Calculated properties

Sc₄Pt₂AgZn (R3̄m) by DFT (r2SCAN) → theoretical bandgap energy 0.0 eV